Simulation summary

Neutral hydrogen at an interstitial site (H_{i}) in V3MnGa2C2 (P3m1) (simulation box of 32 atoms) was studied in DFT (PBEsol) (remark: doubtful), where its net spin magnetization integrated over the cell equals 6.543 μB.
A 2D form of Mn2CoO6 (P-31m) (layer count 2) was studied in DFT (r2SCAN), where its ionisation energy equals 8.46 eV.
Within DFT (PBEsol), the (001) surface of ZrTaO4 (P21/c) (7.9 Å film) is found to have a surface energy of 1.42 J m-2.
Within DFT (PBEsol), a neutral Y vacancy in Sr2YS3 (P-3m1) (24-atom cell, from the pure elements) is found to have a defect formation energy of 2.49 eV.
Within HISS, a BaPb2F5I(100) slab (P4/nmm) (film 9.0 angstroms in thickness) is found to have a calculated band gap of 4.14 eV.
Tin incorporated on the arsenic sublattice (Sn_{As}) in SbAs2Se6 (C2/c) (1 in every 8 substituted) was studied in DFT (PBEsol), where its length of lattice vector a equals 13.87 Å, its lattice parameter b equals 10.44 Å, its unit-cell parameter c equals 6.890 Å, its mean dopant–neighbour distance over the 6 closest atoms equals 2.785 Å and its relative change in mean atomic volume equals 1.232 %.
Within BEEF-vdW, gallium incorporated on the niobium sublattice (Ga_{Nb}) (next to 3 S and 3 Se) in ordered NbSnS3.5Se0.5 (P3m1) (1 in every 6 substituted) is found to have a near-Fermi-level density of states (DOS, window half-width ≈ 0.4 eV) of 0.281 states/eV per atom.
ordered Cd0.6Zn0.4S0.4Te0.6 (Imm2) was studied in Stillinger-Weber (force field), where its compression modulus equals 53 GPa.